First-principles data

With HSE06, we obtain for MgMnRh2 [Fm-3m] (on the lattice of MgTaRh2) a magnetic moment per atom of 1.19 μB per atom.

Calculations on β-cristobalite SiO2 [I-42d] with BEEF-vdW yield a calculated VBM–CBM gap of 5.75 eV. Experimentally, SiO2 (quartz, P3121) has a band gap of 9.0 eV (approximate).

With r2SCAN+SOC, we obtain for Co$_{2}$Pd$_{2}$Mn [No. 107] a magnetic moment per atom of 1.59 μB per atom.

With r²SCAN, we obtain for VIr3 [I4/mmm] an elastic stiffness c13 of 226.6 GPa, an elastic stiffness c33 of 580.0 GPa, an elastic stiffness c44 of 256.1 GPa, a ν$_{VRH}$ of 0.248, a polycrystalline longitudinal sound velocity of 5.743 km s⁻¹ and a speed of sound (shear waves, polycrystal) of 3.323 km s⁻¹.

Calculations on lithium niobate-type MgTiO$_{3}$ (+2.25% uniaxial strain along [1-100], other dimensions held) with PBEsol (remark: doubtful) yield a m$_{e}$* of 1.94 m₀.

With rev-vdW-DF2, we obtain for SnMo$_{3}$S$_{2}$Se$_{6}$ [No. 187] an E$_{form}$ of -0.54 eV atom⁻¹.

With HSE06, we obtain for VBPO [No. 129] a calculated VBM–CBM gap of 0.00 eV.

With rVV10, we obtain for Co$_{3}$AuAl$_{4}$ [No. 156] a lowest zone-center optical phonon frequency (negative if imaginary) of 36.74 1/cm.